First-principles data

Calculations on the (10-12) face of Zr3C2N [P-3m1] with DFT (r2SCAN) (remark: on (10−12), O next to Zr, H to C and Zr) yield a DFT-r2SCAN reaction barrier for H2O dissociation from the adsorbed molecular precursor of 0.22 eV and a r2SCAN TS energy for H2O dissociation relative to the gas-phase molecule and clean surface of -0.522 eV.